Simulation summary

trigonal MgZn2O3 (space group #156), at 15 GPa by vdW-DF-C09 => mean atomic volume 10.9 Å3/atom
BaHfBi2 (space group R-3m), +2% biaxial strain in the (0001) plane by HSE => wavenumber of the lowest-lying optical phonon at the Brillouin zone centre (negative if imaginary) 68.83 cm⁻¹
orthorhombic NbVO5 (space group #31), +1.6% biaxial strain in the (001) plane by vdW-DF3-opt1 => elastic strain energy 3.435 meV per atom, half-trace of the in-plane stress tensor (compression negative) 2.710 GPa
monoclinic ordered Sn0.25Ge0.75S0.5Se1.5 (space group #6) by r2SCAN+D3(BJ) => mean atomic volume 23.0 Å3/atom
SrPbN2 (space group I-42d) by HSE => mean atomic volume 18.3 Å3/atom
tetragonal NaN3 (space group #140) by GGA-PBEsol (remark: without LO-TO splitting) => highest-frequency Γ mode without LO–TO splitting 2115 cm⁻¹
trigonal NaLiCdO2 (space group #156), -1.5% biaxial strain in the (11-20) plane by r2SCAN+D4 => elastic strain energy 2.309 meV per atom, half-trace of the in-plane stress tensor (compression negative) -2.053 GPa
orthorhombic CaCdZn2S4 (space group #38) by DFT-LDA => calculated band gap 1.49 eV